Simulation summary

Al2Ge2O7 (C2/c) by r2SCAN -> C44 77.7 GPa, C55 70.8 GPa, C66 64.7 GPa, C15 -2.4 GPa, C25 7.4 GPa, C35 -19.7 GPa